First-principles data

Within r²SCAN, Ni4CuAgIn6 (No. 10) (+2.4% [100] uniaxial strain, lateral dimensions fixed) is found to have a N(E) within ~0.4 eV of E_F of 0.443 states/eV per atom, an elastic strain energy of 5.382 meV atom⁻¹ and an applied uniaxial stress (σ > 0 for tension) of 3.812 GPa.
Sc6Zr3SO2 (C2/m) (+6.75% shear strain between [001] and [010]) was studied in GGA-PBEsol, where its N(E) within ~0.4 eV of E_F equals 0.949 states/eV per atom, its elastic strain energy equals 9.988 meV atom⁻¹ and its shear stress component equals 2.580 GPa.
Within BEEF-vdW, PdAgZnAl (No. 215) is found to have a N(E) within ~0.4 eV of E_F of 0.282 states/eV per atom.
Within r2SCAN+rVV10, TaTi2Si3C6 (No. 156) is found to have a N(E) within ~0.4 eV of E_F of 0.239 states/eV per atom.
Co6Pd2SiGe3 (No. 156) (using the Co6Ni2SiGe3 cell parameters) was studied in LDA, where its N(E) within ~0.4 eV of E_F equals 0.864 states/eV per atom.
Within GGA-PBEsol, SrMgCoGa2 (P4/mmm) (spins alternating (100) planes) (remark: doubtful: the average over energy may be far from the value at the Fermi level itself, and can even change the other way) is found to have a N(E) within ~0.4 eV of E_F of 0.588 states/eV per atom.
ZrCrSi4C6 (No. 25) (under uniaxial strain of -2% in the [001] direction) was studied in r²SCAN, where its N(E) within ~0.4 eV of E_F equals 0.139 states/eV per atom, its spin polarisation near the Fermi level equals 58.25 %, its maximum local spin moment equals 2.103 μ_B, its elastic strain energy equals 3.609 meV atom⁻¹ and its applied uniaxial stress (σ > 0 for tension) equals -4.937 GPa.
zirconium dodecaboride (ZrB12) (No. 225) (-1% (001) biaxial strain) was studied in GGA-PBEsol, where its N(E) within ~0.4 eV of E_F equals 0.099 states/eV per atom, its elastic strain energy equals 2.573 meV atom⁻¹ and its mean in-plane stress (negative in compression) equals -5.429 GPa.
Pb5Ge6C (No. 6) was studied in GGA-PBEsol, where its N(E) within ~0.4 eV of E_F equals 0.403 states/eV per atom.
Nb2SeS (No. 8) (+2% (001) biaxial strain) was studied in LAK, where its N(E) within ~0.4 eV of E_F equals 0.627 states/eV per atom.
V3Mn2ReCo3Pt3 (No. 2) (-0.75% (100) biaxial strain) was studied in r²SCAN (remark: doubtful), where its N(E) within ~0.4 eV of E_F equals 0.703 states/eV per atom, its spin polarisation near the Fermi level equals -36.93 %, its maximum local spin moment equals 3.525 μ_B, its elastic strain energy equals 1.776 meV atom⁻¹ and its mean in-plane stress (negative in compression) equals -2.942 GPa.
C20H12N4NiS8 (P-1) (at 3 GPa) was studied in rVV10, where its N(E) within ~0.4 eV of E_F equals 0.101 states/eV per atom, its spin polarisation near the Fermi level equals -3.43 % and its maximum local spin moment equals 0.180 μ_B.
TiNbAlC (No. 164) (P-3m1 ordering, 17% unlike pairs) was studied in r²SCAN, where its N(E) within ~0.4 eV of E_F equals 0.345 states/eV per atom and its energy per atom referenced to the P-3m1-ordered phase with 0% unlike pairs equals -8.780 meV atom⁻¹.
Within GGA-PBEsol, Sc8Ru2ZnCd (No. 139) is found to have a N(E) within ~0.4 eV of E_F of 1.107 states/eV per atom, a spin polarisation near the Fermi level of 8.10 % and a maximum local spin moment of 0.170 μ_B.
SrRuSe3 (No. 62) was studied in vdW-DF-cx, where its N(E) within ~0.4 eV of E_F equals 0.878 states/eV per atom.
Within r²SCAN, CoNi2Sb8 (No. 2) is found to have a N(E) within ~0.4 eV of E_F of 0.450 states/eV per atom, a Hill shear modulus of 33.48 GPa, a Young's modulus (Voigt–Reuss–Hill average) of 88.37 GPa, an isotropic Poisson ratio (VRH) of 0.320, a polycrystalline longitudinal sound velocity of 4.029 km/s and an isotropic aggregate V_S of 2.075 km/s.